compound; case; method; remark; result
one H2O molecule on free-standing nanoporous graphene (one C6 ring removed, 6 pore-edge C atoms replaced by N); -; r2SCAN+rVV10; "r2SCAN+rVV10 missed its lab check on the few such cases measured; only a gas that has settled in a well meets a barrier"; energy relative to the free gas (at the transition state for passing through) -0.149 eV
NO/porous h-BN (one molecule, free-standing monolayer, one six-atom ring removed, one H on each of the 6 pore-edge atoms); -; HSE06-D3(BJ) on r2SCAN+rVV10 geometries; "r2SCAN+rVV10 missed its lab check on the few such cases measured; the molecule can also react with the sheet; partly strain, at r2SCAN+rVV10's lattice constant"; "energy relative to the free gas (at the transition state for passing through) 1.33 eV; barrier to pass through the sheet from its physisorption well 1.42 eV"
single Ar atom on freestanding graphene with one C monovacancy; -; RPBE-D3(0) on r2SCAN+rVV10 geometries; "r2SCAN+rVV10 missed its lab check on the few such cases measured; partly strain, at r2SCAN+rVV10's lattice constant"; "energy relative to the free gas (at the transition state for passing through) 9.16 eV; barrier to pass through the sheet from its physisorption well 9.24 eV"
one Xe atom on free-standing graphene with a six-atom hole (one ring) whose 6 rim atoms each carry one H; -; rev-vdW-DF2 on r2SCAN+rVV10 geometries; "r2SCAN+rVV10 missed its lab check on the few such cases measured; partly strain, at r2SCAN+rVV10's lattice constant"; "energy relative to the free gas (at the transition state for passing through) 3.88 eV; barrier to pass through the sheet from its physisorption well 4.06 eV"
one Ar atom on free-standing pristine monolayer 1H-WS2; -; rev-vdW-DF2 on r2SCAN+rVV10 geometries; "r2SCAN+rVV10 missed its lab check on the few such cases measured; partly strain, at r2SCAN+rVV10's lattice constant"; "energy relative to the free gas (at the transition state for passing through) 13.83 eV; barrier to pass through the sheet from its physisorption well 13.93 eV"
pristine freestanding hexagonal SiO2 bilayer with one Cl2 molecule on it; -; rev-vdW-DF2 on r2SCAN+rVV10 geometries; "r2SCAN+rVV10 missed its lab check on the few such cases measured; partly strain, at r2SCAN+rVV10's lattice constant"; "energy relative to the free gas (at the transition state for passing through) 1.58 eV; barrier to pass through the sheet from its physisorption well 1.80 eV; barrier from its well within the opening to the highest point of its way through 0.63 eV"
one He atom on free-standing monolayer 1H-MoS2 with two neighbouring S vacancies in the upper face; -; r2SCAN+rVV10; r2SCAN+rVV10 missed its lab check on the few such cases measured; "energy relative to the free gas (at the transition state for passing through) 5.02 eV; adsorption energy (in its physisorption well on the upper side, negative if bound) -0.014 eV; barrier to pass through the sheet from its physisorption well on the upper side 5.03 eV"
one He atom on free-standing pristine monolayer h-BN; -; RPBE-D3(0) on r2SCAN+rVV10 geometries; "r2SCAN+rVV10 missed its lab check on the few such cases measured; partly strain, at r2SCAN+rVV10's lattice constant"; "energy relative to the free gas (at the transition state for passing through) 9.14 eV; barrier to pass through the sheet from its physisorption well 9.17 eV"
one H2O molecule on free-standing pristine monolayer InSe; -; RPBE-D3(0) on r2SCAN+rVV10 geometries; "r2SCAN+rVV10 missed its lab check on the few such cases measured; bonds of the sheet break open; partly strain, at r2SCAN+rVV10's lattice constant"; "energy relative to the free gas (at the transition state for passing through) 1.91 eV; barrier to pass through the sheet from its physisorption well 2.04 eV"
one Xe atom on free-standing monolayer h-BN with a six-atom hole (one ring) whose 6 rim atoms each carry one H; -; RPBE-D3(0) on r2SCAN+rVV10 geometries; "r2SCAN+rVV10 missed its lab check on the few such cases measured; partly strain, at r2SCAN+rVV10's lattice constant"; "energy relative to the free gas (at the transition state for passing through) 2.54 eV; barrier to pass through the sheet from its physisorption well 2.69 eV"
one H2 molecule on free-standing monolayer 1H-WSe2 with one Se vacancy in the upper face; -; r2SCAN+rVV10; "r2SCAN+rVV10 missed its lab check on the few such cases measured; one such state, which may not be the lowest"; energy relative to the free gas (dissociated and chemisorbed) -0.55 eV
one He atom on free-standing graphene with a 21.8° tilt boundary of pentagons and heptagons; -; r2SCAN+rVV10; r2SCAN+rVV10 missed its lab check on the few such cases measured; "energy relative to the free gas (at the transition state for passing through) 5.49 eV; adsorption energy (in its physisorption well, negative if bound) -0.016 eV; barrier to pass through the sheet from its physisorption well 5.51 eV"
one Ne atom on free-standing monolayer h-BN with a ten-atom hole (two fused rings) whose 8 rim atoms each carry one H; the relaxed defect's two sides differ, and one is called the upper; HSE06-D3(BJ) on r2SCAN+rVV10 geometries; "r2SCAN+rVV10 missed its lab check on the few such cases measured; partly strain, at r2SCAN+rVV10's lattice constant"; "energy relative to the free gas (at the transition state for passing through) 0.113 eV; barrier to pass through the sheet from its physisorption well on the upper side 0.139 eV"
one Ar atom on free-standing pristine monolayer h-BN; -; HSE06-D3(BJ) on r2SCAN+rVV10 geometries; "r2SCAN+rVV10 missed its lab check on the few such cases measured; bonds of the sheet break open; partly strain, at r2SCAN+rVV10's lattice constant"; "energy relative to the free gas (at the transition state for passing through) 13.92 eV; barrier to pass through the sheet from its physisorption well 14.01 eV"
individual Ne atom on a defect-free, free-standing trigonal prismatic (1H) TaS2 monolayer; -; optB86b-vdW on rev-vdW-DF2 geometries; "r2SCAN+rVV10 missed its lab check on the few such cases measured; partly strain, at rev-vdW-DF2's lattice constant"; "energy relative to the free gas (at the transition state for passing through) 5.40 eV; barrier to pass through the sheet from its physisorption well 5.46 eV; barrier from its well within the opening to the highest point of its way through 0.071 eV"
individual Ne atom on a defect-free, free-standing trigonal prismatic (1H) MoSe2 monolayer; -; r2SCAN+rVV10; r2SCAN+rVV10 missed its lab check on the few such cases measured; "energy relative to the free gas (at the transition state for passing through) 6.87 eV; adsorption energy (in its physisorption well, negative if bound) -0.051 eV; energy relative to the free gas (in its well within the opening) 6.63 eV; barrier to pass through the sheet from its physisorption well 6.92 eV; barrier from its well within the opening to the highest point of its way through 0.236 eV"
one Kr atom on free-standing monolayer h-BN with a ten-atom hole (two fused rings) whose 8 rim atoms each carry one H; the relaxed defect's two sides differ, and one is called the upper; rev-vdW-DF2 on r2SCAN+rVV10 geometries; "r2SCAN+rVV10 missed its lab check on the few such cases measured; partly strain, at r2SCAN+rVV10's lattice constant"; "energy relative to the free gas (at the transition state for passing through) 0.28 eV; barrier to pass through the sheet from its physisorption well on the upper side 0.40 eV"